{"formula": "Re3ZrS4Te4", "sg": "R3m", "xc": "r2SCAN", "ΔHf [eV per atom]": -0.6}
{"formula": "HgGe2O5", "sg": "P-1", "xc": "BLYP+D3(BJ)", "remark": "doubtful: it includes the strain energy of another functional's geometry", "ΔHf [eV per atom]": -1.3}